RhAg₂Zn₅ (#139)
functional: DFT-r2SCAN
Rh 4d projected DOS at the Fermi level (states/eV per Rh atom): 0.47
Ag 4d projected DOS at the Fermi level (states/eV per Ag atom): 0.032
Zn 3d projected DOS at the Fermi level (states/eV per Zn atom): 0.006

ZrPt₇Ge₂ (#139)
functional: DFT-r2SCAN
Zr 4d projected DOS at the Fermi level (states/eV per Zr atom): 0.21
Pt 5d projected DOS at the Fermi level (states/eV per Pt atom): 0.17
Ge 4s projected DOS at the Fermi level (states/eV per Ge atom): 0.045
Ge 4p projected DOS at the Fermi level (states/eV per Ge atom): 0.23

Rb₂ICl (#166)
functional: r2SCAN shifted to the HSE06 gap with spin–orbit coupling
n_⊥c (λ = 589 nm): 1.67
n (E ∥ c, λ = 589 nm): 1.68

Hg₃TeCl₄ (#61)
functional: r2SCAN+rVV10
energy above hull (E_hull): 0.0 meV atom⁻¹
cohesive energy E_c: 1.99 eV per atom
ρ_calc: 6.61 g/cm3
SOC-corrected formation energy: -0.734 eV per atom
measured: Hg3TeCl4 (orthorhombic): density = 6.52 g/cm³

Ca₂Pt₄CuP₃ (#115)
functional: DFT-r2SCAN
n(Pt 5d) per atom summed over filled states: 8.9
occupied Pt 5d band center relative to the Fermi level: -4.15 eV
n(Cu 3d) per atom summed over filled states: 9.8
occupied Cu 3d band center relative to the Fermi level: -2.89 eV
n(P 3p) per atom summed over filled states: 3.9
occupied P 3p band center relative to the Fermi level: -4.98 eV

denningite-type MnTe₂O₅
functional: r2SCAN+U
electron effective mass m_n* (density of states): 0.71 m0
effective DOS N_c (T = 300 K): 1.5e+19 cm^-3
CB1–CB2 separation within the CBM spin channel: 0.54 eV
hole effective mass m_h*: 44 m0
m*_DOS,h: 12 m0
effective density of states for holes at T = 300 K: 1.1e+21 cm^-3

Bi₃OsO₈ (#2)
functional: DFT-r2SCAN
mean atomic volume: 13.7 Å^3/atom

4Hb-tantalum diselenide (#194)
functional: r2SCAN+rVV10
modulus of rigidity (G): 30.3 GPa
Young modulus: 74.4 GPa
negative ratio of transverse to axial strain: 0.23
ρ_calc: 8.51 g/cm3
K: 35.5 GPa
universal anisotropic index: 3.5
measured: TaSe2 (phase not stated): bulk modulus = 44 GPa; TaSe2 (α): density = 8.6 g/cm³

Ta₃Ni₄Si₄ (#71)
functional: DFT-r2SCAN
density of electronic states at ε_F: 0.73 per eV per atom

Y₃Rh₂Si₂ (#57)
functional: DFT-r2SCAN
principal component of the electric field gradient at the rhodium site: 13.3 ×10²¹ V/m²
electric field gradient asymmetry η at the rhodium nucleus: 0.30

InAlP₂S₈ (#16)
functional: DFT-r2SCAN
r2SCAN band gap before spin-orbit correction: 2.83 eV

RhPd₄Ag (#70)
functional: DFT-r2SCAN
mean Bader charge on rhodium atoms: 0.10 e
mean Bader charge on palladium atoms: -0.06 e
mean Bader charge on silver atoms: 0.14 e

HgO2 (Pbca)
functional: r2SCAN+rVV10 shifted to the HSE06 gap
n(0): 2.20
high-frequency relative permittivity: 4.83
refractive index at a wavelength of 589 nm: 2.40
birefringence Δn at long wavelengths: 0.459
birefringence at 589 nm: 0.612
direct absorption edge (α = 1 μm⁻¹): 2.24 eV

Hf₆RhAl₂ (#189)
functional: DFT-r2SCAN
imaginary part of the interband dielectric function at 0.5 eV: 53
imaginary part of the interband dielectric function at 0.75 eV: 33
imaginary part of the interband dielectric function at 1 eV: 23
imaginary part of the interband dielectric function at 1.25 eV: 22
imaginary part of the interband dielectric function at 1.5 eV: 20
imaginary part of the interband dielectric function at 2 eV: 19

SnGeO₄ (#109)
functional: r2SCAN shifted to the HSE06 gap
n_⊥c (λ = 589 nm): 1.95
n (E ∥ c, λ = 589 nm): 2.02

La3Pd2B2N3 (I4/mmm)
functional: DFT-r2SCAN
CIE 1976 lightness: 55
color coordinate a*: 4
CIE b*: -6
chroma (C*_ab): 7